Computed values

Task: estimate the PBE0-D3(BJ)//ωB97X-D3(BJ) result for the gas-phase dissociative electron attachment e⁻ + nPrCOOH → CH3CH2CHC(O)OH + H⁻ (parent molecule: butyric acid) (remark: not checked against measurements).
Answer: thermochemical threshold at 0 K 3.20 eV

Q: What does LC-ωPBE-D3(BJ)/SMD//B3LYP-D4 give for aqueous-phase W–O bond scission in the WO3 cluster model WO2(OH)-OWO2OH by HO2⁻ without O–O cleavage in the anion (extra explicit waters: 3, etchant: 1 M, path: new group binds to the metal first) (remark: this method missed its lab check; rough, as its top isn't a saddle; the metal has fewer neighbors than in many solids, so may react far more easily than its film; the metal may hold too few waters; ωB97M-V's barriers on metals are below measured ones; forms with a further bridge, which can be much lower, were left out)?
A: The ΔG‡(25 °C, largest rise from reactants or any earlier minimum) is 30.1 kJ/mol and the decadic logarithm of the Eyring–Polanyi rate per bond in s⁻¹ at 25 °C with etchant at 1 mol dm⁻³ is 7.5.

Task: estimate the HSE06-D3(BJ)//r2SCAN+rVV10 result for the reaction I* + H* → HI(g) (recombinative desorption) at two bonded surface atoms (Ge-I and Ge-H) on otherwise hydrogen-terminated Si(110) surface (surface supercell of 1.25 nm²) (remark: not checked against measurements).
Answer: energy change of reaction, final state = separated products 2.56 eV, reaction energy with products still adsorbed 2.01 eV and E_des (product) 0.55 eV

Q: What does optB88-vdW//rev-vdW-DF2 give for the reaction Ti(NH)Br2* → Ti(NH)Br* + Br* on N/Ti-terminated TiN(100) (remark: the same calculation in rev-vdW-DF2 missed its lab check)?
A: The Ea from the adsorbed reactant is 1.00 eV.

Task: estimate the r2SCAN+rVV10 result for MoO2Cl2 adsorbed on a full inhibitor layer of acetic acid (bound by AcOH + OH* → C2H3O2* + H2O; 4.5 per nm²), less one molecule per cell, on hydroxylated m-ZrO2(-111) surface (4.5 bridging OH/nm²) (supercell area of 1.33 nm²) (remark: not checked against measurements; includes a rearrangement of the surface).
Answer: adsorption energy for molecular (undissociated) adsorption, negative if favorable -2.14 eV

Q: What does ωB97M-V//PBE0-D3(BJ) give for the gas-phase reaction CH3F → CH2F + H?
A: The bond dissociation enthalpy at 298 K is 420.3 kJ/mol, the Gibbs energy change on reaction at 298 K and 1 bar is 384 kJ/mol, the Gibbs energy change on reaction at 500 K and 1 bar is 358 kJ/mol and the Gibbs energy change on reaction at 700 K and 1 bar is 330 kJ/mol.

Task: estimate the r2SCAN+rVV10 result for the removal of one surface atom as CH4(g) on 4H-SiC(0001), with one H on each top Si atom, after adsorbing 12.2 H per nm² (cell area 0.98 nm²) (remark: not checked against measurements; a rebuilt layer, which a real surface needn't reach; an upper bound; on the hexagonally stacked one of this polytype's two terraces).
Answer: lowest-energy removal cost among the sites examined, any ligands taken off the surface 0.20 eV

Task: estimate the DLPNO-CCSD(T)/CBS//B3LYP-D4 plus ωB97M-V/SMD solvation result for Si(OSiH3)F2–OSiH3 + H2O (aqueous Si–O cleavage, SiO2 cluster model) (associative mechanism in pure water, 3 extra explicit H2O, alternative to the lowest-energy path found) (remark: this method missed its lab check).
Answer: ΔG‡(25 °C, largest rise from reactants or any earlier minimum) 57.7 kJ/mol

Task: estimate the r2SCAN+rVV10 result for the reaction HfI4 → HfI3* + I* on bare Pt(111) slab (supercell area of 1.07 nm²) (remark: its electronic state is in doubt).
Answer: Bader partial charge on the reacting Pt atom in the transition-state structure -0.05 e, Bader partial charge on the reacting Hf atom in the transition-state structure 1.99 e and Bader partial charge on the reacting I atom in the transition-state structure 0.02 e

Task: estimate the PBEsol on r2SCAN+rVV10 geometries result for Al in place of Hf paired with a vacancy of O at the 180° domain wall on (100) in polar orthorhombic (Pca21) Hf0.5Zr0.5O2 (with the tetragonal pattern kept and the polar layers in register, cations ordered in planes that alternate along c, charge +1, defect at (0, 0, 0) and (0.25, -0.25, -0.25) of the non-polar parent's cell, 3-fold O site, one defect per 51 Å² of wall, wall moving with oxygen staying in its cation tetrahedron) (remark: not checked against measurements; the wall slides freely from some places; the fixed cell favours places midway through a step; depends on the cell's width; uncorrected for its images' field, which can attract the wall).
Answer: largest overall uphill energy for the domain wall to get past the defect, easier of the two directions 0.695 eV and ΔE_barrier for the DW to pass the defect, overall, harder direction 1.072 eV

Task: estimate the HSE06 on r2SCAN+rVV10 geometries result for a free-standing (010) slab of monoclinic (P21/c) HfO2 with 6 cation layers (double-sided H2O adsorption, 3 per side per 26 Å² cell) (remark: this method missed its lab check; some molecules are loosely bound and turn easily; sensitive to the arrangement of H; the k-mesh can miss a band edge).
Answer: bulk-referenced ionization potential (average of the two surfaces) 6.46 eV

Task: estimate the r2SCAN-D4//ωB97X-D3(BJ) result for the reactant-side complex (gas-phase oxidative addition, PtCl2(CO) + CH3OH → PtH(CH3O)Cl2(CO)) (spin multiplicity 1) (remark: not checked against measurements).
Answer: enthalpy at 298 K with respect to the infinitely separated reactants -143.9 kJ/mol

Q: What does HSE06 on r2SCAN+rVV10 geometries give for Y–Sc co-doped polar o-phase HfO2 (Pca2_1) with Y on 6.25% and Sc on 6.25% of cation sites, compensated by vacancies on 3.12% of O sites (0 GPa, one Hf28Y2Sc2O62 quasirandom supercell, lowest of the unconstrained ferroelectric switching paths found, 32 formula units) (remark: not checked against measurements)?
A: The polarization switching barrier is 33.8 meV per formula unit.

Task: estimate the ωB97M-V//PBE0-D3(BJ) result for the gas-phase reaction Ga(NiPr2)3 → Ga(NHiPr)(NiPr2)2 + propene (remark: not checked against measurements).
Answer: single-step barrier height in enthalpy at 298 K 267.8 kJ/mol, single-step barrier height in Gibbs free energy at 298 K and 1 bar 268 kJ/mol, single-step barrier height in Gibbs free energy at 500 K and 1 bar 268 kJ/mol and single-step barrier height in Gibbs free energy at 700 K and 1 bar 269 kJ/mol

Q: What does a collision-limit estimate on r2SCAN-D4//PBE0-D3(BJ) give for the gas-phase reaction GeCl3(NEt2) → GeCl3 + NEt2 (remark: not checked against measurements)?
A: The log10 of the upper-bound first-order rate constant (s⁻¹) in the high-pressure limit at 200 °C is -9.2, the log10 of the upper-bound first-order rate constant (s⁻¹) in the high-pressure limit at 300 °C is -4.2 and the log10 of the upper-bound first-order rate constant (s⁻¹) in the high-pressure limit at 400 °C is -0.6.

Task: estimate the RPBE//r2SCAN+rVV10 result for the reaction N-H* + Ti(OiPr)4 → N-Ti(OiPr)3* + iPrOH (first ligand exchange) on beta-Si3N4 (0001) surface, 6.0 NH2/nm² + 6.0 NH/nm² (surface supercell of 1.50 nm²) (remark: r2SCAN+rVV10 missed its lab check on barriers).
Answer: ΔE‡ (from the adsorbed state) 1.10 eV, ΔETS with reactants at infinite separation as reference 2.04 eV, reverse activation energy from the adsorbed products 0.39 eV and overall activation energy, largest rise from any state to a later one, with desorption included 2.04 eV

Task: estimate the r²SCAN result for an O atom (neighbours Ga at 1.88 Å (which has 4 O), Zn at 1.99 Å (4 O), Zn at 2.00 Å (4 O), Zn at 2.05 Å (4 O); 2.63 Å from the defect) at interstitial H (charge 0; as H on metal; nearest metals Zn at 1.7 Å, In at 2.2 Å, Ga at 2.7 Å, Ga at 3.1 Å and Ga at 3.2 Å) in InGaZnO4 with an amorphous structure (remark: a learned potential made the glass; the structure isn't a minimum in HSE06; this form is never the stable one in HSE06).
Answer: integrated s spin density within the atom's PAW sphere 0.002 electrons and p-orbital spin population in the atom's PAW sphere 0.063 electrons

Q: What does r²SCAN give for a Ga atom (bonded to 4 O at 1.81 to 1.91 Å) (the higher in coupling of 2 such) in amorphous indium gallium zinc oxide with an atomic ratio of In:Ga:Zn = 2:2:1 (no defects, quench #8) (remark: such values missed their lab check; a learned potential made the glass)?
A: The ⁷¹Ga NMR quadrupolar coupling parameter C_Q is 22.9 MHz and the asymmetry parameter of the nuclear quadrupole interaction is 0.54.

Q: What does r2SCAN+rVV10//rev-vdW-DF2 give for the sublimation Mo2(iPr-amd)2(OAc)2(s) → Mo2(iPr-amd)2(OAc)2(g) (molecular solid, P-1, 1 f.u. per primitive cell) (remark: the same calculation in rev-vdW-DF2 missed its lab check on differences between like compounds)?
A: The static sublimation energy without vibrational contributions is 183.9 kJ/mol and the estimated sublimation enthalpy ΔH_sub at 298 K (static ΔE_sub − 2RT) is 178.9 kJ/mol.

Task: estimate the r²SCAN result for a Ga dangling bond (backed by three As) near the interface of HfO2 on GaAs(110) (0.9 Å into the GaAs from interface 1, the upper (110) face of GaAs against HfO2) (remark: one site in one model; shallow levels aren't counted).
Answer: lowest-energy charge state with the Fermi level at the GaAs valence band edge 1 e and q (EF at GaAs CBM) -1 e

Q: What does r²SCAN give for the polar o-phase of Hf0.5Zr0.5O2 (Pca2₁) (coherent with the (111) plane of the polar phase at -3% biaxial strain, in its own most stable orientation, one SQS supercell (Hf16Zr16O64)) (remark: not checked against measurements)?
A: The shortest pseudocubic lattice parameter is 5.010 Å, the second-longest pseudocubic lattice parameter is 5.026 Å and the maximum pseudocubic lattice parameter is 5.193 Å.

Task: estimate the r2SCAN-D4//ωB97X-D3(BJ) result for the gas-phase dissociative ionization e⁻ + SiF4(PMe3) → SiF4 + PMe3⁺ + 2 e⁻ (remark: not checked against measurements).
Answer: thermochemical threshold at 0 K 7.80 eV

Q: What does TASK on r2SCAN geometries give for heavily doped Ge (Fd-3m) with Bi substituting for 1.56% of the host atoms (6.8×10²⁰ cm⁻³) (periodically doped with neutral impurities, r2SCAN cell parameters from before doping, excluding SOC, CB edge read at the L point) (remark: not checked against measurements)?
A: The band velocity at EF normalised to the undoped value after correction for band folding by the dopant array is 0.95, the retained spectral weight (unfolded band, Fermi surface) is 87 %, the Bi character of the band at the Fermi surface is 7.3 % and the pre-doping band weight on the replaced atom at EF is 1.6 %.

Q: What does BEEF-vdW on rescaled rev-vdW-DF2 geometries give for S_Co in FM Co(0001) (site depth 1.9 Å) (remark: the same calculation in rev-vdW-DF2 missed its lab check on pure metals)?
A: The E_sub (S vs. H2S(g) − H2(g), Co vs. FM solid Co) is 1.05 eV and the segregation energy ΔE_seg referenced to a like site 4.0 Å beneath the surface (negative values favour this site) is 0.24 eV.